Compound, Symmetry, System, Method, Remark, Result
FeSe, -, "sheet, -2% uniaxial strain along a shortest lattice vector", LDA, doubtful, lowest optical phonon at the zone centre (negative if imaginary) 139.1 cm⁻¹
CuAsTe2, R3m, at 4 GPa, GGA-PBE, -, volume 22.4 Å³ per atom